{"compound": "amorphous In-Ga-Zn oxide (In:Ga:Zn = 2:1:2)", "system": "O atom (bonded to 3 In and 1 Zn; 2.83 Å from the defect) at an O vacancy (charge 0; the missing O was bonded to 2 In and 2 Zn; nearest metals Zn at 1.8 Å, In at 1.9 Å, Zn at 2.2 Å, In at 2.5 Å and In at 2.9 Å)", "method": "r²SCAN", "remark": "such values missed their lab check; a learned potential made the glass; it may ionize in a larger cell", "quadrupole coupling C_Q of ¹⁷O [MHz]": -1.68, "field-gradient asymmetry η": 0.85}
{"compound": "Hf(OtBu)4 adsorbed on bare Cu2O(111)", "system": "molecularly adsorbed at 0.81 per nm²", "method": "r²SCAN+rVV10", "deformation energy of the surface [eV]": 1.23, "deformation energy of the adsorbate [eV]": 2.68, "interaction energy of the deformed adsorbate and surface [eV]": -7.30, "nonlocal dispersion term of the adsorption energy [eV]": -1.60}